DFT results

With r2SCAN+rVV10, we obtain for monoclinic Ag<sub>5</sub>PTe<sub>6</sub> [C2/m] a color coordinate L* of 80, a CIE 1976 a* coordinate of 1, a b* value of -1 and a CIELAB chroma of 1.
With r2SCAN, we obtain for hexagonal Au<sub>5</sub>Sc [P-62m] an interband ε<sub>2</sub> averaged over 800–2500 nm of 26.
Calculations on orthorhombic CoNbZr [Fmmm] with r2SCAN yield a mean Zr Bader volume of 15.5 Å3, a mean Nb Bader volume of 18.1 Å3 and a mean Co Bader volume of 16.2 Å3.
Calculations on tetragonal ZnLaCa<sub>2</sub> [I4/mmm] with r2SCAN yield a bulk modulus B of 28 GPa.